First-principles data

| Crystal | Symmetry | System | Method | Remark | Result |
|---|---|---|---|---|---|
| W3Au | Fm-3m | - | EAM (force field) | doubtful: the cell and its end members may not have kept one structure | energy of mixing from W and Au in the Im-3m structure 472.2 meV/atom |
| Al2Pd | Fm-3m | (111) slab, 17.2 Å film | AM05 | doubtful: it includes the strain energy of another functional's geometry | surface energy 1.26 J/m2 |